Within LAK on r2SCAN geometries, CdTe:As (F-43m, N_As = 4.5×10²⁰ cm⁻³, 3.12% of Te sites) (neutral dopants in a periodic supercell, lattice constants fixed at the undoped r2SCAN+rVV10 values, without SOC) (remark: not checked against measurements) is found to have a computed undoped band-gap energy E<sub>g0</sub> of 1.410 eV.
Within r2SCAN, anatase TiO<sub>2</sub> (I41/amd) with Ge at 1.56% of the Ti positions and a dopant density of 4.6 × 10²⁰ /cm³ (periodic neutral impurities, r2SCAN lattice of the undoped host, spin-orbit coupling neglected) (remark: not checked against measurements) is found to have a computed undoped band-gap energy E<sub>g0</sub> of 2.548 eV and a computed minimum filled-to-empty band gap E<sub>gap</sub> of the doped material across the Brillouin-zone sampling points of 2.563 eV.
2H-MoSe2 (P63/mmc) with Os on 4.17% of the Mo sites (6.7×10²⁰ cm⁻³) (bulk layered crystal, periodic array of neutral dopants, at the undoped r2SCAN+rVV10 lattice, site symmetry mm2, no spin-orbit coupling) was studied in LAK on r2SCAN+rVV10 geometries (remark: not checked against measurements), where its computed undoped band-gap energy E<sub>g0</sub> equals 1.062 eV.
wurtzite CdSe (P63mc) with In on 1.39% of the Cd sites (2.4×10²⁰ cm⁻³) (periodic array of neutral dopants, at the undoped r2SCAN+rVV10 lattice, no spin-orbit coupling) was studied in LAK on r2SCAN geometries (remark: not checked against measurements), where its computed undoped band-gap energy E<sub>g0</sub> equals 1.469 eV.
Within LAK on r2SCAN geometries, heavily selenium-doped 4H-SiC (P6_3mc) with 1.56% silicon-site substitution (7.6×10²⁰ cm⁻³) (periodically repeated neutral dopants, k site coordinated by 4 C, r2SCAN lattice constants of the pristine host, site symmetry 3m, no SOC) (remark: not checked against measurements) is found to have a computed undoped band-gap energy E<sub>g0</sub> of 3.008 eV.
Within LAK on r2SCAN geometries, the P63mc phase of AlN incorporating 1.3×10²¹ Bi atoms per cm³ in place of 2.78% of its N atoms (periodic neutral impurities, r2SCAN lattice of the undoped host, spin-orbit coupling neglected) (remark: not checked against measurements) is found to have a computed undoped band-gap energy E<sub>g0</sub> of 5.365 eV.